Simulation summary

Calculations on crystalline Al3Ta on top of a-Al2O3, interfacial oxygen 2 nm⁻² with r2SCAN meta-GGA (remark: a learned potential made the glass; this method failed its lab check) yield a metal gate effective work function of 3.854 eV.
Calculations on crystalline Nb3TiC4 on top of a-Al2O3, interfacial oxygen 4.5 nm⁻² with r2SCAN meta-GGA (remark: a learned potential made the glass; this method failed its lab check) yield a metal gate effective work function of 4.249 eV.
Calculations on P21212 Pd7Se4(010) on Fd-3m C(100) with r2SCAN+rVV10 yield a closest atomic contact across the interface of 1.94 Å.
With r2SCAN+rVV10, we obtain for the Co2MnSi(110)/AlInP2(100) [zincblende (110)] interface (remark: this method failed a lab check: work of separation) a separation work of 2.61 J/m².
With r2SCAN+rVV10, we obtain for the cubic HfO2(111)/BaZrN2(001) interface a separation work of 0.93 J/m², a closest atomic contact across the interface of 2.03 Å and an interfacial dipole of 2.51 eV.
Calculations on a MoAl5/AlGaAs2(110) stack with r2SCAN meta-GGA yield an interfacial energy σ of 1.07 J/m².
Calculations on the NbRu(101)/LaSF(001) interface with r2SCAN+rVV10 yield a closest atomic contact across the interface of 2.37 Å and an interfacial dipole of 0.11 eV.
With r2SCAN+rVV10, we obtain for the Cu3Al(100)/TiS3(001) interface (remark: this method failed a lab check: work of separation) a separation work of 0.79 J/m².
Calculations on the SrAg5(0001)/SiO2(101) (P4_12_12) interface with r2SCAN+rVV10 with HSE06 band edges (remark: this method failed a lab check: a barrier's change between two metals on one substrate) yield a Schottky barrier height for electrons of 2.74 eV and a Schottky barrier height for holes of 4.82 eV.
With r2SCAN meta-GGA, we obtain for a Cr3Si/InAlAs2(110) stack an interfacial energy σ of 2.31 J/m².
With r2SCAN+rVV10 with HSE06 band edges, we obtain for the MoP(10-11)/SiO2(101) (P4_12_12) interface (remark: this method failed a lab check: a barrier's change between two metals on one substrate) a Schottky barrier height for electrons of 3.62 eV and a Schottky barrier height for holes of 3.93 eV.
With r2SCAN+rVV10 with HSE06 band edges, we obtain for an AlP(110)/LaScO3(100) heterostructure a hole barrier from the film into the substrate of 2.36 eV and an electron barrier from the substrate into the film of -1.22 eV.